First-principles data

compound & symmetry & case & theory & remark & result \\
\hline
cubic diamond (carbon) & - & $\mathrm{Zn_{C}}$ defect, charge state -2 & HSE06 (partly with r2SCAN force constants) + T-matrix & not checked against measurements; from a small supercell, whose images affect the defect strongly & lowest phonon resonance frequency (sharp or broad resonance) in the scattering phase shifts 8.1 THz \\
TiRu & No. 221 & $\mathrm{Nb_{Ru}}$ defect & PBEsol on r2SCAN geometries & not checked against measurements & defect formation energy of dissolved Nb, chemical potentials fixed by bulk Nb and bulk Ru 1.52 eV \\
(La + Cl)-doped rutile TiO$_2$ (16-f.u. cell, 1 Ti replaced with La, 1 O replaced with Cl) & - & most stable arrangement identified, unstressed, Cm (No. 8), ideal rutile frame with a ≤ b, mechanically clamped monodomain at 0 K & PBEsol & the same calculation in r2SCAN+rVV10 missed its lab check; the rutile cell can't hold a distortion that may lower it; a very soft mode makes the permittivity uncertain along one axis; functionals disagree on whether it's polar; the cell is polar, so this may be a frozen ferroelectric's response; its symmetry isn't settled; undoped rutile TiO2 comes out much too soft & static relative permittivity ε$_r$ (lowest principal value) 30.6; intermediate principal static dielectric constant 99.2; lower bound on the highest principal static permittivity 230 \\
β-gallium oxide & No. 12 & $\mathrm{Fe_{Ga}}$–$\mathrm{Ca_{Ga}}$ pair, charge state +1, total spin 3/2, Ga sites with CN = 6 (avg. Ga–O 2.00 Å) and CN = 6 (avg. 2.00 Å), point group ≈ C1 & PBEsol on HSE06 geometries & the ground state is unsure & total calcium spin population 0.01 electrons; total iron spin population 2.18 electrons; total gallium spin population 0.03 electrons; total oxygen spin population 0.78 electrons \\